Simulation summary

| compound | symmetry | functional | heat of formation [eV/atom] | lab value |
|---|---|---|---|---|
| OsBeSi | Pnma | r2SCAN | -0.4 | - |
| LiFeSe2 | I-42d | r²SCAN+rVV10 | -0.8 | - |
| Mg2NbO3(BO3) | R3 | r²SCANh | -2.9 | - |
| Al2(CN2)3 | C2/m | r2SCAN | -0.5 | - |
| BaNb6S8 | R-3 | PBE | -1.1 | - |
| Dy2PtAu3In2 | Pn-3m | PBE | -0.8 | - |
| CrBrCl | Cmc21 | r²SCAN+rVV10 | -1.2 | - |
| CrRhF6 | R-3 | PBE | -2.1 | - |
| YMgNi4 | F-43m | PBE | -0.4 | - |
| Ba2CoSbO6 | C2/m | r2SCAN | -2.2 | - |
| CsK2Au3As2 | R-3m | r²SCAN+rVV10 | -0.6 | - |
| rock-salt indium antimonide | - | r2SCAN | -0.1 | InSb (cubic, F-43m): formation enthalpy = -30.5 kJ/mol (298 K) |